DFT results

HSE06 hybrid DFT run on Cs3HgBr5 (I4/mcm) finished: calculated band gap = 3.55 eV
HSE06 hybrid DFT run on CaP₂N₄ (I-4) finished: calculated band gap = 6.15 eV
HSEsol run on Mg₃BePo₄ (P-43m) finished: calculated band gap = 1.80 eV
HSE06 hybrid DFT run on CsInSn2Te6 (P1) finished: calculated band gap = 1.66 eV